Calculations on the ZrSi<sub>2</sub>(021) slab with one Rh atom substituted at the Zr site 1.1 Å below its Si-terminated surface (axes c < a < b) with RPBE on rescaled rev-vdW-DF2 geometries (remark: the same calculation in rev-vdW-DF2 missed its lab check on pure metals) yield a substitution energy of Rh for Zr relative to bulk Rh and bulk Zr of 0.91 eV and a segregation energy ΔE<sub>seg</sub> referenced to a like site 4.6 Å beneath the surface (negative values favour this site) of -1.35 eV.